{"formula": "lead manganese bromide PbMnBr₄", "sg": "No. 10", "case": "two-dimensional (2D) nanosheet, 2-layer", "xc": "r2SCAN+D3(BJ)", "theoretical band gap [eV]": 3.13}
{"formula": "bismuth diselenide", "sg": "No. 2", "case": "substitutional Sn on the Bi site (SnBi), 1 in every 12 substituted", "xc": "rev-vdW-DF2", "remark": "doubtful: it includes the strain energy of another functional's geometry", "substitution energy [eV]": 0.20}
{"formula": "Ni3CuAl4", "sg": "Pmmm", "case": "Co substituting for Cu, 1 in 4", "xc": "r²SCAN", "cell length a [Å]": 2.869, "cell length b [Å]": 4.075, "c-axis lattice parameter [Å]": 8.148, "average nearest-neighbor distance at the 14-coordinate dopant site [Å]": 2.642, "ΔV/V (per-atom volumes) [%]": -0.764}
{"formula": "Mo-Pt-Cu compound MoPt₅Cu₄", "sg": "No. 123", "case": "(110)-oriented surface, 3.9 Å thick film", "xc": "GGA-PBEsol", "E_surf [J m⁻²]": 2.32}